Calculated properties

Na2TaNbO6 (R3) by r²SCAN+D3(BJ) → transverse acoustic velocity vT in polycrystalline form 2.905 km/s, θD^el 414.4 K
ordered HfSi0.5Ge0.5O4 (C222, #21) by SevenNet-l3i5 (machine-learned potential) → transverse acoustic velocity vT in polycrystalline form 3.047 km/s, θD^el 445.1 K
Zn6Se3Te2S (P1, #1) by MACE-MPA-0 (machine-learned potential) → transverse acoustic velocity vT in polycrystalline form 2.207 km/s, θD^el 259.4 K
PbSnSi2Ge4 (Pm, #6) by PET-MAD-S 1.6 (machine-learned potential) → transverse acoustic velocity vT in polycrystalline form 2.368 km/s, θD^el 265.9 K
NiPtMn2 (Pmmm, #47) by LDA (remark: doubtful) → transverse acoustic velocity vT in polycrystalline form 3.454 km/s, θD^el 508.2 K
ordered SnPbPBr0.5Cl0.5 (P2/m, #10) by PET-OMAD-S (machine-learned potential) → transverse acoustic velocity vT in polycrystalline form 1.634 km/s, θD^el 182.2 K
ordered Cd0.5Hg0.5ZrS3 (R32, #155) by PBEsol → transverse acoustic velocity vT in polycrystalline form 2.246 km/s, θD^el 268.6 K
Mo3W2Al (Pm, #6) by SevenNet-0 (machine-learned potential) → transverse acoustic velocity vT in polycrystalline form 1.321 km/s, θD^el 178.5 K